Calculated properties

ZnSnO3 glass, reaction Zn-O + H2 → Zn-H + H-O of one molecule with one Zn-O bond, at one 2.07 Å bond picked for a low transition state, with the attacked Zn bonded to 4 O, and the leaving O to 3 Zn and 1 Sn at angles of 97°, 111° and 125° to the bond, in the product by r2SCAN+rVV10 (remark: a learned potential made the glass; reducing the cations instead may be far more favourable) => net charge on the attacked Zn by Bader partitioning 1.20 e, Bader charge q(O) of the leaving atom -1.27 e, Bader charge on the attacking H atom of the molecule -0.40 e, net Bader charge on the transferring H 0.58 e